DFT results

La₅B₂N₆ in C2/m by PBE → density 6.53 g/cm³, energy above competing phases -7 meV/atom, cohesive energy 6.34 eV/atom, states at Fermi level 0.11 per eV per atom [experimental value: La5B2N6 (monoclinic): density = 6.55 g/cm³ (X-ray density)]
HoAu4 in I4/m by vdW-DF3-opt2 → density 16.83 g/cm³, energy above competing phases -23 meV/atom, states at Fermi level 0.29 per eV per atom